rev-vdW-DF2 gives the band of the symmetric Rh-O stretch of O bonded to three Rh (2 modes per cell) at the reacting site after the step O2 → O* + O* (O2 dissociates at its O-O bond) on clean Rh(111) (simulation cell of 1.0 nm²) (remark: not checked against measurements; the product may have lower forms) an infrared intensity (per cell, field normal to the surface) of 9.4 km/mol.
rev-vdW-DF2 gives SiI3N(C(CH3)(NCH3))(CH3)(ads) → SiI2N(C(CH3)(NCH3))(CH3)(ads) + I(ads) on NiSi(010) with Ni/Si termination (axes b < a < c) (remark: this method missed its lab check; a lower, chelated state may have been missed) an activation barrier from the adsorbed reactant of 0.20 eV.
r²SCAN predicts that an interstitial metal atom, Pt, in a-SiN:H with hydrogen concentration of 20 at.% (mean over the most stable site of each cell) (remark: not checked against measurements; the glass is a bond-switching model; charge or spin leaves the guest in some cells; the guest binds to a flaw of the glass in some cells; inside a band) has a transition level above valence band (+4/+3) of -0.75 eV and a transition level above valence band (+3/+2) of -0.60 eV.
HSE06-D3(BJ)//r2SCAN+rVV10 predicts that the etch step (*N)2(*NH)SiF + HF(g) → (*N)(*NH)SiF2 + *NH (HF breaking the Si-N back bond (to *N)) on β-Si3N4(0001) with a NH2 coverage of 6.0 nm⁻² and a NH coverage of 6.0 nm⁻² (cell area 1.50 nm²) (remark: r2SCAN+rVV10 missed its lab check on barriers) has an activation barrier (from the adsorbed state) of 1.41 eV, a transition-state energy (relative to the separated reactants) of 0.69 eV and a reverse barrier of 0.49 eV.
PBEsol + harmonic transition-state theory on rescaled r2SCAN geometries and vibrations predicts that I(i) diffusion in tetragonal titanium trialuminide (space group I4/mmm, #139) (ground state I_Al with the Al atom pushed out, fast axis, weakly anisotropic, p(HI) = p(H2) = 1 bar, infinite dilution, compound formation suppressed) (remark: not checked against measurements; the lowest interstitial has a host atom off its site, which may take a high barrier to reach; a lower, broken-up form of the interstitial isn't counted; the small cell strains the saddle, raising its energy; one saddle of the network is mostly a move of host atoms, with an assumed prefactor; a lower path may have been missed; reaching this path from the most stable site may cost more) has a log10 of the permeability in atoms/(m s) (100 °C) of -76.4, a log10 of the permeability in atoms/(m s) (400 °C) of -34.9 and a log10 of the permeability in atoms/(m s) (800 °C) of -15.5.
TASK predicts that a Si vacancy near the interface of nitrided SiO2 on the polar faces of 4H-SiC (0.6 Å into the 4H-SiC from interface 1, the Si face, (0001), of 4H-SiC against nitrided SiO2, at a site bonded to 3 C + 1 N) (remark: one site in one model; the same calculation in HSE06 missed its lab check) has an effective correlation energy U (charge -3) of 0.57 eV.
HSE06 on r2SCAN geometries gives an O atom (bonded to 3 In; 2.46 Å from the defect) at interstitial H (charge -1; as a hydroxyl; nearest metals In at 2.5 Å, In at 2.5 Å, In at 2.8 Å, In at 3.0 Å and In at 3.3 Å) in non-crystalline In-Ga oxide of metal composition In:Ga = 3:1 (remark: such values missed their lab check; a learned potential made the glass; it may ionize in a larger cell; metals trap two of the electrons, and in HSE06 such forms are almost never as stable as charge +1; includes a lasting rearrangement of the glass) a quadrupole coupling C_Q of ¹⁷O of 6.23 MHz.
rev-vdW-DF2 gives the reaction Ir(acac)(CO)2* → Ir(acac)(CO)* + CO* on Ir(111) precovered with 2.5 acac per nm² (1.61 nm² cell, acac: acetylacetonate) a Ir-C distance in the transition state (breaking bond) of 2.65 Å, a magnitude of the transition state's imaginary frequency (rigid slab) of 152 cm-1, a net Bader charge on the adsorbate in the transition state of -0.46 e and a zero-point correction to the forward barrier of -0.03 eV.
r2SCAN+rVV10 gives the ligand transfer F* + Ga(CH3)3 → CH3* + GaF(CH3)2, which hands CH3 to a top Sn atom (originally bonded to 6 F) on SnF4 surface with (001) orientation (cell area 1.65 nm²) (remark: this method missed its lab check on barriers) a transition-state energy (relative to the separated reactants) of -0.15 eV and a reverse barrier (from the adsorbed products) of 2.17 eV.
PBEsol ΔSCF on r2SCAN+rVV10 geometries gives an I atom (bonded to Ga of the surface) of reacted SiH2I2 (split into H2ISi (on Ga and N) and I (on Ga)) on clean GaN(10-10) (1.01 nm⁻² coverage) (remark: its lab check passed, but had no case like this; other products may be lower) a core-level I 3d5/2 binding energy (from the vacuum level of the adsorbate-free surface, calibrated to one measured line) of 624.58 eV.
PBEsol ΔSCF on r2SCAN+rVV10 geometries predicts that an O atom (bonded to H and C; donating an H bond to O) of intact adsorbed acetylacetone (enol) on bare zinc-blende ZnS(110) (0.82 nm⁻² coverage) (remark: not checked against measurements) has a core-level O 1s binding-energy shift (relative to O bonded to H and C in gaseous Hacac) of 0.43 eV.
RPBE on r2SCAN geometries predicts that Nb on Zr's site at the coherent twin boundary through the cations on (111) in ZrN (space group Fm-3m) (remark: not checked against measurements; the reference site may not be converged) has a segregation energy (on the site nearest the fault plane, negative if bound) of -0.049 eV.
RPBE on rescaled r2SCAN geometries predicts that a freestanding [010]-oriented nanowire, 0.61 nm in diameter, of orthorhombic Ru2Si (space group Pnma, #62) (modeled as a periodic Ru6Si3 cell of 9 atoms) has a density of states at the Fermi level of 0.876 states/(eV atom).
harmonic transition-state theory on rev-vdW-DF2 gives the reaction MoBr4* → MoBr3* + Br* on Si-terminated tetragonal MoSi2(112) precovered with 8.1 Cl per nm² (1.24 nm² cell) (remark: this method missed its lab check on clean surfaces' barriers; the layer has a lower arrangement that the search missed; the saddle has no imaginary mode on a rigid slab; the surface itself rearranges; the layer rearranges into a higher form than its reference, and a lower one may exist; may include a further rebuilding of the surface; may be too fast, as any rise to the separated fragments isn't counted) a log10 of the reaction probability per collision from the gas (300 °C, if the layer doesn't block it) of -14.5.
LDA on r2SCAN+rVV10 geometries gives (001)-oriented polar orthorhombic HfO2 (space group Pca2_1) between short-circuited titanium-terminated TiN(111) electrodes (10 cation layers, rock-salt TiN strained to match the film, abrupt interfaces, single domain, polarization referenced to cubic fluorite) (remark: not checked against measurements) an out-of-plane electric field in the film (negative if it opposes the polarization) of 0.4 MV/cm.
PBEsol ΔSCF on HSE06 geometries predicts that an In atom (bonded to 4 O at 2.12 to 2.18 Å and 1 N at 2.14 Å; bonded to the added N; 0.9 Å into the amorphous InGaZnO4 from the interface) at an O vacancy with added NH (charge 0; 1.6 Å into the amorphous InGaZnO4 from the interface) in a stack of a-SiO2-coated a-InGaZnO4 (remark: atoms' shifts narrowly missed their lab check; one small model of the interface) has a core-level In 3d binding-energy shift (relative to the mean line inside the amorphous InGaZnO4 without the defect) of 0.72 eV, an initial-state part of the In 3d shift (relative to the mean line inside the amorphous InGaZnO4 without the defect) of 0.64 eV and a final-state (screening) part of the In 3d shift (relative to the mean line inside the amorphous InGaZnO4 without the defect) of 0.08 eV.
LAK on r2SCAN geometries gives an O atom (bonded to 3 In at 2.16 to 2.18 Å) in non-crystalline In-Zn oxide of metal composition In:Zn = 5:1 (pristine structure from quench run 5) (remark: such values missed their lab check; a learned potential made the glass) a quadrupole coupling C_Q of ¹⁷O of 4.97 MHz.
optB88-vdW//rev-vdW-DF2 gives the reaction Ti(N(CH3)2)2Cl2* → Ti(N(CH3)2)2Cl* + Cl* on Si-terminated C54-TiSi2(111) precovered with 7.3 CH3 per nm² (A = 1.36 nm²) (remark: the same calculation in rev-vdW-DF2 missed its lab check on clean surfaces' barriers; the layer has a lower arrangement that the search missed; the surface itself rearranges; counts from the reactant's rearranged layer; the top may be too high, as its layer is in a higher form than the reactant's; may include a further rebuilding of the surface) an energy of the transition state relative to the gas-phase reactant of 0.75 eV.
ωB97X-D3(BJ) gives the pre-reaction complex of the gas-phase ligand exchange HfH2(CH3O)2 + BH3 → HfH3(CH3O) + BH2OCH3 (singlet state) an entropy at 298 K and 1 bar relative to the separated reactants of -156.4 J/(mol K), a Hf-B distance (additional bond between the two reactants) of 2.33 Å, a Hf-B Mayer bond order (additional bond between the two reactants) of 0.49, a Hf-H distance (additional bond between the two reactants) of 2.19 Å, a Hf-H Mayer bond order (additional bond between the two reactants) of 0.22 and a H-B distance (additional bond between the two reactants) of 1.24 Å.
HSE gives Ga on Ge's site next to a vacancy of Ge in diamond-cubic Ge (space group Fd-3m) (at the measured lattice, charge -2, spin 1/2, about Cs symmetry, nucleus: Ge with 3 Ge at 2.49 to 2.52 Å, with the most spin, mean of 2 alike) (remark: probably depends on the cell's size; sensitive to the k-mesh; the isotropic part lacks core polarization) a principal ⁷³Ge hyperfine value (smallest in size) of -155 MHz, a principal ⁷³Ge hyperfine value (middle in size) of -156 MHz and a principal ⁷³Ge hyperfine value (largest in size) of -177 MHz.
LAK on r2SCAN geometries gives a Zn atom (bonded to 5 O at 2.02 to 2.10 Å) in non-crystalline In-Zn oxide of metal composition In:Zn = 1:3 (pristine structure from quench run 7) (remark: such values missed their lab check; a learned potential made the glass) a quadrupole coupling C_Q of ⁶⁷Zn of 17.6 MHz.
DD-PBE0 on HSE06 geometries gives the Sc–P complex (Sc(Si)–P(C)) in 4H-silicon carbide (space group P63mc, #186) (4H polytype, charge +1, spin 1/2, on the quasi-cubic site of C and the quasi-cubic site of Si, about Cs symmetry, nucleus: P with 3 Si at 2.14 to 2.16 Å and 1 Sc at 2.43 Å, part of the defect, 3.32 Å from the atom with the most spin) (remark: the isotropic part lacks core polarization) an isotropic ³¹P hyperfine coupling a of -2.72 MHz and an axial ³¹P hyperfine coupling b (A∥ = a + 2b) of 3.14 MHz.
HSE gives Al on Si's site next to Ti on Hf's site in HfSiO4 (space group I41/amd) (charge 0, spin 1/2, about Cs symmetry, nucleus: O with 1 Si at 1.63 Å, 1 Hf at 2.10 Å and 1 Ti at 2.26 Å, 2.7 Å from the atom with the most spin, mean of 2 alike) a principal ¹⁷O hyperfine value (smallest in size) of 0.03 MHz, a principal ¹⁷O hyperfine value (middle in size) of -0.23 MHz, a principal ¹⁷O hyperfine value (largest in size) of -12.5 MHz and a core-polarization part of the isotropic ¹⁷O hyperfine coupling of 3.22 MHz.
PBEsol ΔSCF on r2SCAN geometries predicts that the Si–F complex (Si(La)–F(O)) in A-type lanthanum oxide (charge +2, on the O site with 6 La at 2.73 Å, atom: O with 1 Si at 1.65 Å and 3 La at 2.65 to 2.85 Å, 1.7 Å from the defect) (remark: such values missed their lab check) has a core-level O 1s binding-energy shift (relative to the same site in the perfect crystal) of 1.15 eV and a core-level O 1s binding-energy shift (relative to the mean over O's sites in the perfect crystal) of 1.28 eV.
HSE predicts that Cr in an interstitial position in γ-indium monoselenide (space group R3m, #160) (remark: a lower state may be missing; this method missed its lab check on levels) has a zero phonon line (electron capture at charge +2) of 0.82 eV, a relaxation energy (electron capture at charge +2) of 0.16 eV, a mean phonon energy (electron capture at charge +2) of 18 meV, a lower bound on the Huang Rhys factor (electron capture at charge +2) of 8.9, a classical barrier to nonradiative capture (electron capture at charge +2) of 0.68 eV and an emission peak if radiative (electron capture at charge +2) of 0.66 eV.
ωB97X-D3(BJ) gives the gas-phase protolysis TiH2CpCl + H2 → TiH3Cp + HCl a Ti-H distance (new bond in the first product) of 1.71 Å, a Ti-H Mayer bond order (new bond in the first product) of 0.95, a Hirshfeld charge on the Ti in the first product of 0.37 e, a H-Cl distance (new bond in the second product) of 1.28 Å and a H-Cl Mayer bond order (new bond in the second product) of 0.99.
r2SCAN+rVV10 predicts that the reaction O-H* + WF6 → O-WF5* + HF (first ligand exchange) on monoclinic ZrO2(-111) hydroxylated to 2.3 terminal OH/nm² and 2.3 bridging OH/nm², with 2.3 H2O/nm² (simulation cell of area 1.33 nm²) has a zero-point correction to the adsorption energy before reaction of 0.10 eV and a zero-point correction to the reaction energy (from the separated reactants to the separated products) of -0.05 eV.
rev-vdW-DF2 predicts that B incorporated interstitially just under the mixed Al–Co termination of CoAl(110) (B areal density 1.5 nm⁻², energetically preferred site between 2.15 and 4.3 Å deep) (remark: a whole plane shifted sideways, so it may depend on the slab's size) has a largest displacement of a host atom of 0.79 Å and a strain energy of the host lattice of 2.21 eV.
RPBE//r2SCAN+rVV10 gives the reaction O-V(NMe2)3* → O-VH(NMe2)2* + MeN=CH2 (β-hydride elimination; following O-H* + V(NMe2)4 → O-V(NMe2)3* + HNMe2; the grafted V is bonded to one O of the surface) on silanol-terminated SiO2(101) in the α-cristobalite structure, αOH = 4.9 OH/nm² (single silanols only) (surface supercell of 1.63 nm²) (remark: not checked against measurements; the reference surface isn't in its lowest form) a desorption energy of the gaseous product of -0.10 eV.
GGA-PBEsol gives a Na monomer on Cu(110) (remark: the same calculation in r2SCAN+rVV10 missed its lab check on metal adatoms) an adsorption energy from the free atom (negative if bound) of -2.078 eV.
rev-vdW-DF2 predicts that NiCl adsorbed on Al/Ni-terminated NiAl(110) precovered with 22.4 Ni per nm² (0.94 nm² cell) (remark: this method missed its lab check on clean surfaces; the surface itself rearranges; the layer rearranges into a higher form than its reference, and a lower one may exist; an adsorbed state may be short-lived) has a formation energy (against Ni(s), HCl(g) and H2(g)) of -1.18 eV and a change in adsorption energy from the clean surface (positive if weaker) of -0.70 eV.
PBE0-D3(BJ)//ωB97X-D3(BJ) gives the gas-phase oxidative addition Cu(acac) + N2H4 → Cu(acac)(NH2)2 (acac: acetylacetonate) (remark: the same calculation in ωB97M-V missed its lab check on activation energies; spin-contaminated) an activation enthalpy at 298 K (from separated reactants, singlet path) of 31.9 kJ/mol.